| Crystal | Space group | Case | Method | Remark | Result |
|---|---|---|---|---|---|
| NaMgTlF4 | I4mm | - | HSE06 | - | calculated energy band gap 4.79 eV |
| ordered Hg0.5Zn0.5Se0.375S0.625 | P1, triclinic | - | r2SCAN | - | density 6.388 g/cm³; nearest-neighbor distance averaged over all atoms 2.412 Å; lattice parameter a 6.642 Å; lattice constant b 7.038 Å; unit-cell edge length c 8.126 Å; avg. distance from S to its 4 NNs 2.455 Å |
| Au3Ga3S3Te2Se | P31m, trigonal | - | r2SCAN | - | average DOS within approximately ±0.4 eV of the Fermi level 0.346 states/eV per atom |
| Ti2Ta4CN5 | P3m1, trigonal | - | HSE06 | - | net magnetization 0.12 μB per atom |
| Sn3Si2Ge | Cm | - | r2SCAN+D3(BJ) | - | mixing enthalpy with respect to Imm2 SnGe and Imm2 SnSi 11.58 meV per atom |
| ordered TaTe1.25Se0.75 | Cm, monoclinic | - | SOGGA | doubtful: it includes the strain energy of another functional's geometry | ΔE_f -0.49 eV atom⁻¹ |
| ordered Ge0.5Si0.5C | R3m, rhombohedral | at 10 GPa | HSE06 | - | calculated minimum direct energy gap 2.938 eV |
| ScNaTe2 | P-3m1, trigonal | - | PBEsol | - | average electron effective mass 0.70 mₑ |
| TaPt | Cmcm, orthorhombic | - | HSE06 | - | average DOS within approximately ±0.2 eV of the Fermi level 0.508 states/eV per atom; Fermi-surface average of v_F 4.300 10⁵ m/s; modulus of rigidity (Hill average) 77.45 GPa; VRH-averaged elastic modulus E 211.1 GPa; VRH Poisson's ratio 0.362; longitudinal acoustic velocity (polycrystalline average) 4.361 km/s |
| NiRh2 | I4/mmm, tetragonal | - | PBEsol | - | ΔE_f 0.05 eV atom⁻¹ |
| KLiHgS2 | I-4m2, tetragonal | - | PBEsol | - | C13 13.76 GPa; C33 46.41 GPa; C44 3.96 GPa; VRH Poisson's ratio 0.331 |
| Zr2Nb | Cmcm | - | HSEsol | - | calculated energy band gap 0.00 eV |